Compound, Space group, Case, Theory, Remark, Result
ZnCr2S4, "I41/amd, No. 141", -, DFT (PBE), -, calculated energy gap between occupied and unoccupied states 0.129 eV
WC-type NbN, "P-6m2, No. 187", "(11-20) face, 4.4 Å thin film", PW91, doubtful: it includes the strain energy of another functional's geometry, surface energy γ 2.9 J m-2